IrSi [Pnma, no. 62], interstitial beryllium (Be<sub>i</sub>) diffusion, short axis b, intermediate axis a, long axis c by r2SCAN => Bader charge of Be in the lowest-energy configuration 1.63 e, magnetic moment of Be in the lowest-energy state 0 μ_B, ground-state relaxation volume 6.6 Å3, shortest Be–Si interatomic distance in the most stable configuration 2.19 Å, shortest Be–Ir interatomic distance in the most stable configuration 2.37 Å